Calculated properties

r2SCAN+D3(BJ) run on PBr3 [P6_3], +0.5% biaxial strain parallel to (0001) finished: energy relative to the unstrained cell = 0.015 meV/atom, mean in-plane stress, positive in tension = 0.043 GPa
PBEsol run on TiCoNiSi6 [P3m1], uniaxial [1-100] strain of +1% finished: energy relative to the unstrained cell = 0.540 meV/atom, uniaxial stress, positive in tension = 1.435 GPa
PET-OMat-S (machine-learned potential) run on Ca4HfN4 [P-1], +1% biaxial strain parallel to (100) finished: energy relative to the unstrained cell = 1.634 meV/atom, mean in-plane stress, positive in tension = 1.553 GPa
LDA run on TiCu [P-6m2], -2.4% equibiaxial strain in (0001), other strain components zero (remark: doubtful) finished: energy relative to the unstrained cell = 15.41 meV/atom, mean in-plane stress, positive in tension = -8.341 GPa